Simulation summary

[DFT-HSE06] HfNiGa [P-62m], (10-10) surface, 11.8 Å film: theoretical energy gap = 0.00 eV
[DFT-HSE06] KMgSbCl₆(11-20) slab [P312], film thickness 10.0 Å: theoretical energy gap = 4.25 eV
[DFT-PBEsol] RbBeF3 [P212121]: theoretical energy gap = 6.90 eV
[PBEsol+DMFT] Mo₁₂CoIr₃ [Fm-3]: theoretical energy gap = 0.00 eV